The rearranged defect that replaces one Al with Cl in AuAl [P21/m] (cell with β = 92°) was studied in LAK + defect scattering theory (remark: not checked against measurements; less reliable, as a host atom has left its site; another form has nearly the same energy), where its Tr(Δρ_0)/(3c) (c → 0) equals 31.2 μΩ cm per at.%.
Ar on Al's site near Al on Cu's site in Al2Cu [I4/mcm] was studied in r2SCAN + defect scattering theory (remark: not checked against measurements), where its Tr(Δρ_0)/(3c) (c → 0) equals 13.3 μΩ cm per at.%, its specific residual resistivity along the a axis (dilute limit) equals 14.3 μΩ cm per at.% and its Δρ_0,c per at.% in the dilute limit equals 11.3 μΩ cm per at.%.
Within LAK + defect scattering theory, the vacancy–O complex (V_Ca–O_i) in CaAl2 [Fd-3m] (remark: not checked against measurements) is found to have a residual resistivity per atomic percent in the dilute limit of 16.4 μΩ cm per at.%.
The vacancy–N complex (V_Al–N_i) in LuAl3 [Pm-3m] was studied in PBEsol + defect scattering theory (remark: not checked against measurements), where its residual resistivity per atomic percent in the dilute limit equals 18.8 μΩ cm per at.%.
Within LAK + defect scattering theory, an added Al atom in NiSi2 [Fm-3m] (having taken the site of one Si, which it pushed off) (remark: not checked against measurements; the real crystal may never be dilute in its defects; less reliable, as a host atom has left its site) is found to have a residual resistivity per atomic percent in the dilute limit of 28.5 μΩ cm per at.%.
Within PBEsol + defect scattering theory, the vacancy–O complex (V_Al–O_i) in CaAl4 [I4/mmm] (vacancy on the 4e Al site, in a hole beside the vacant site) (remark: not checked against measurements; less reliable, as a host atom has left its site) is found to have a Tr(Δρ_0)/(3c) (c → 0) of 34.6 μΩ cm per at.%.
Within r2SCAN + defect scattering theory, the vacancy–H complex (V_Sc–H_i) in ScAl3 [Pm-3m] (in a hole beside the vacant site) (remark: not checked against measurements) is found to have a residual resistivity per atomic percent in the dilute limit of 12.9 μΩ cm per at.%.
P on Al's site near Al on Ru's site in AlRu [Pm-3m] was studied in LAK + defect scattering theory (remark: not checked against measurements), where its residual resistivity per atomic percent in the dilute limit equals 9.49 μΩ cm per at.%.